DFT results

## tetragonal Ti<sub>3</sub>Se [I-4, tetragonal]
GGA-PBEsol results
cell volume per atom: 16 Å³ per atom

## hexagonal ordered Sn<sub>1.5</sub>Si<sub>1.5</sub>N<sub>4</sub> [P-6, hexagonal], bismuth-on-silicon substitution (BiSi), 1 in 6
HSE06 results
remark: doubtful
theoretical maximum gap around the Fermi energy: 0.921 eV
total magnetization of the cell: 0.000 Bohr magnetons
maximum spin magnetic moment on a single atom: 0.000 Bohr magnetons

## TaNb2Mo3 [Amm2], (010) surface, 6.4 Å film
r²SCAN+SOC results
vacuum work function: 3.7 eV

## Ba2Cu3O5 [C2/m], Zn substituting for Cu (4-fold site), 1 in 15
r²SCAN+rVV10 results
remark: doubtful: it includes the strain energy of another functional's geometry
substitution energy: -0.9 eV

## tetragonal ZnLa<sub>2</sub>Ca [P4mm, tetragonal]
r²SCAN+SOC results
heat of formation: -0.1 eV per atom

## orthorhombic Ga<sub>3</sub>Au<sub>4</sub>Ba<sub>2</sub>Sb [C222, orthorhombic], potassium-on-barium substitution (KBa), 1 in 6
PET-MAD-S 1.6 (machine-learned potential) results
substitution energy: 1.6 eV

## orthorhombic ordered In<sub>0.625</sub>Ga<sub>0.375</sub> [Fmmm, orthorhombic]
HISS results
density of states within about 0.4 eV of the Fermi energy: 0.384 states/eV per atom

## trigonal Ga<sub>2</sub>In<sub>2</sub>PSb<sub>3</sub> [P3m1, trigonal], neutral indium-on-gallium antisite (InGa) (next to 1 P and 3 Sb), 32-atom cell, from the pure elements
optB88-vdW results
remark: doubtful: it includes the strain energy of another functional's geometry
E<sub>form</sub>: 0.4 eV